Computed values

Mg₄N₈Ta₃Ti in R3̄m, neutral Va_Ta defect, pure-element reservoirs, 32-atom supercell / SCAN+rVV10 (remark: doubtful: it includes the strain energy of another functional's geometry) / formation enthalpy: 4.19 eV
BaBi₂NiO₁₂SrTe₂ in R3 / PBEsol / largest atomic spin magnetic moment: 1.526 Bohr magnetons / mixing energy relative to Ba₂Bi₂NiTe₂O₁₂ and Sr₂Bi₂NiTe₂O₁₂ in the R3̄ structure: 3.154 meV/atom
RuCrO4 in Cmmm, (100) surface, 12.6 Å film / optB86b-vdW (remark: doubtful) / net magnetization: 0.03 μB per atom
Mg₃Sc₃Y(0001) in P6₃/m, 5.2 Å thick layer / PBEsol / E_surf: 1.06 J/m²